First-principles data

| Compound | Space group | Method | Remark | Result |
|---|---|---|---|---|
| orthorhombic MgSc2O4 | No. 64 | HLE17 | doubtful | orientationally averaged effective hole mass (harmonic average) 2.434 m₀ |
| tetragonal Ca4BiSe2I | No. 139 | DFT-PBEsol | doubtful | orientationally averaged effective hole mass (harmonic average) 0.379 m₀ |
| orthorhombic MgPbAsP | No. 24 | DFT (LDA) | - | orientationally averaged effective hole mass (harmonic average) 0.097 m₀ |
| orthorhombic ordered Ga0.2Al0.8N | No. 44 | DFT-PBEsol | - | orientationally averaged effective hole mass (harmonic average) 0.896 m₀; Hill shear modulus 115.7 GPa; VRH Young's modulus 290.5 GPa; Poisson's ratio (Voigt–Reuss–Hill average) 0.256; estimated Vickers hardness (empirical correlation) 17.47 GPa |